First-principles data

bare α-quartz SiO2(0001), closed by siloxane bridges, recoil ejection of Si from the surface, T = 0 K, cell area A = 1.44 nm², outward recoil ⊥ surface, Si bound to 4 substrate O atoms, height −0.63 Å relative to the topmost atom by RPBE on r2SCAN geometries (remark: not checked against measurements) -> energy cost of removing a neutral silicon atom with all atomic positions fixed 19.32 eV
gas-phase reaction [Lu(OtBu)3]2 → 2 Lu(OtBu)3 by a collision-limit estimate on ωB97M(2)//PBE0-D3(BJ) (remark: not checked against measurements) -> upper-bound log10 k(p→∞) at 200 °C, with k in s⁻¹ -13.2, upper-bound log10 k(p→∞) at 300 °C, with k in s⁻¹ -6.7, upper-bound log10 k(p→∞) at 400 °C, with k in s⁻¹ -2.2
tetragonal P42/nmc ZrO₂ containing 6.25 La atoms per 100 cation sites and 1.56 compensating vacancies per 100 O sites (dopants successively filling adjacent cation sheets normal to the polar phase's [010] direction), Zr₃₀La₂O₆₃ cell at its equilibrium lattice parameters by r2SCAN+rVV10 -> volume/cation 34.19 Å^3
TiN(100), bare before modification, with each of 2.8 N per nm² replaced by 3 Cl, simulation cell with a 0.71 nm² cross-section parallel to the surface by r2SCAN+rVV10 (remark: a rebuilt layer, which a real surface needn't reach) -> initial mean Bader charge of surface Ti later bonded to 1 added Cl 1.83 e, average Bader charge on surface Ti atoms with 1 added Cl, after surface modification 1.78 e, average backbond length to N before the modification for surface Ti bound to 1 of the added Cl (intact backbonds only) 2.092 Å, mean d(Ti–N) of intact back bonds, post-modification, surface Ti with 1 added Cl 2.077 Å
amorphous Al₂O₃ with 7.2 OH per 100 Å² of surface, reaction Mo(cht)(CO)3 → Mo(cht)(CO)2* + CO (Mo(cht)(CO)3 = tricarbonyl(cycloheptatriene)molybdenum) at a full inhibitor layer of bis(dimethylamino)dimethylsilane (bound by SiMe2(NMe2)2 + H* → SiC4H12N* + C2H7N; 1.8 per nm²), cell footprint 1.11 nm² by ωB97M-V//r2SCAN+rVV10 (remark: not checked against measurements; one patch of a glass that a learned potential made; the slab has a lower form) -> reaction energy from the separated reactants to the separated products 1.24 eV
Nb(110) with 3.3 F per nm² on its terrace, etch step *NbO + *F → NbOF(g) (the Nb is an adatom, and takes F from the terrace), 1.23 nm² cell by transition-state theory on r2SCAN+rVV10 (remark: not checked against measurements; the products lie above the transition state) -> log10 of the rate constant for crossing the barrier (in s⁻¹) at 25 °C 3.5, log10 of the rate constant for crossing the barrier (in s⁻¹) at 250 °C 7.7, log10 of the rate constant for crossing the barrier (in s⁻¹) at 600 °C 9.9
clean Co(0001) single-crystal surface, ordered monolayer of the alkyne C6H10 (R-C≡CH → RCC* + ½ H2, R = butyl), molecular coverage 3.81 nm⁻², 1 per periodic cell by BEEF-vdW on rev-vdW-DF2 geometries (remark: this kind of calculation missed its lab check; such changes were mostly too negative) -> work function change upon coating -0.99 eV
dissociation of adsorbed AlH(CH₃)₂ into adsorbed AlH(CH₃) and CH₃ on Cu-precovered, Al-terminated θ-CuAl₂(001) (21.9 Cu/nm²), 1.46 nm² of surface per periodic cell by optB88-vdW//rev-vdW-DF2 (remark: the same calculation in rev-vdW-DF2 missed its lab check on clean surfaces' barriers; the surface itself rearranges; a bond is so stretched that an adsorbate may be little more than its pieces; the layer rearranges into a lower form than its reference; an adsorbed state may be short-lived; the layer has a lower arrangement that the search missed; counts from the reactant's rearranged layer; the top may be too high, as its layer is in a higher form than the reactant's; the layer is metastable; the top lies below the separated reactants or products) -> reverse activation energy relative to the separately adsorbed products -0.09 eV
O vacancy near the interface of SiO2 on Si(001) under 1.5% biaxial tension, d = 0.3 Å into Si from interface 1, 2 bonded Si neighbours by HSE06 (remark: one site in one model) -> total spin magnetization in charge state 0 0.00 Bohr magnetons, d_min(Si–Si) across the vacancy, q = 0 2.69 Å
gas-phase reaction InF₃ + N₂H₄ → In(NH₂NH)F₂ + HF by collision-limit rate theory on ωB97M-V//ωB97X-D3(BJ) (remark: this method missed its lab check on rates; no saddle was found, and the real rate may be far lower; the pair may be trapped as a complex) -> log₁₀ of the upper-bound fraction of reactive collisions at 100 °C (infinite-pressure limit) -4.1, log₁₀ of the upper-bound fraction of reactive collisions at 200 °C (infinite-pressure limit) -3.2, log₁₀ of the upper-bound fraction of reactive collisions at 300 °C (infinite-pressure limit) -2.7, log₁₀ of the upper-bound fraction of reactive collisions at 400 °C (infinite-pressure limit) -2.2
β-Si₃N₄(0001) with NH₂ and NH coverages of 6.0 and 6.0 nm⁻², etch step (*N)2SiF2 + COF2(g) → (*N)SiF3 + *N(COF) (COF2 breaking the Si-N back bond; once the site has reacted with 1 HF; the site also has a dative bond to *NH2), computational cell spanning 1.50 nm² in the surface plane by rev-vdW-DF2//r2SCAN+rVV10 (remark: not checked against measurements; other bonds change too) -> reaction energy E_rxn of product formation at the best site located, referenced to infinitely separated reactants -0.72 eV
anatase cell of 8 TiO₂ units in which scandium replaces 2 of the titanium atoms and fluorine replaces 2 of the oxygen atoms, energetically most favorable arrangement found, stress-free (C2/m), referred to the ideal anatase cell with a ≤ b by r2SCAN+rVV10 (remark: not checked against measurements) -> lattice parameter a 3.802 Å, unit-cell dimension b 3.850 Å, lattice parameter c 9.838 Å, volume per formula unit 35.99 Å^3, greatest deviation of any interaxial angle from 90° 1.1 degrees
dual cation-doped m-HfO₂ (P21/c) with Y on 3.12% and Sc on 3.12% of cation sites and charge-compensating vacancies on 1.56% of O sites, unstressed, disorder represented by a single Hf₃₀YScO₆₃ quasirandom cell by r2SCAN+rVV10 -> mean net Bader charge of Y 2.24 e, mean net Bader charge of Hf 2.72 e, mean net Bader charge of Sc 2.09 e, mean net Bader charge of O -1.36 e
OsSi (Pm-3m), Cl on Si's site by r²SCAN -> Ω_rel (supercell size: 216 sites) 4.7 Å^3, separation between the defect atom and its nearest Os neighbour 2.63 Å, Bader charge of the Cl defect atom -0.49 e
amorphous InGaZnO4, O atom (of a hydroxyl; neighbours Zn at 1.91 Å (which has 4 O), Ga at 2.13 Å (5 O), In at 2.31 Å (6 O); H at 0.979 Å; 0.98 Å from the defect) at interstitial H (charge +1; as a hydroxyl; nearest metals Zn at 2.2 Å, In at 2.5 Å, In at 2.6 Å, Ga at 2.6 Å and In at 2.7 Å) by HSE06 ΔSCF on r2SCAN geometries (remark: a learned potential made the glass; without the cell's charged background, about 0.2 eV higher per unit of positive charge) -> ΔBE(O 1s) relative to the O mean in the defect-free film 1.98 eV
amorphous HfO₂ with 6.7 OH per 100 Å² of surface, reaction [C6H5N]H* + HfCp2Me2 → [C6H5N]Hf(C5H5)2Me* + CH4 (HfCp2Me2 = bis(cyclopentadienyl)dimethylhafnium) at a full inhibitor layer of aniline (bound by aniline + OH* → C6H6N* + H2O; 4.2 per nm²), less one molecule per cell,, surface cell area 1.19 nm², p = 10 Pa by transition-state theory on r2SCAN+rVV10 (remark: not checked against measurements; one patch of a glass that a learned potential made; with estimated vibrations) -> log10(r_net / s⁻¹) per site at 150 °C, competing reactions neglected -15.0, log10(r_net / s⁻¹) per site at 250 °C, competing reactions neglected -12.7, log10(r_net / s⁻¹) per site at 350 °C, competing reactions neglected -11.2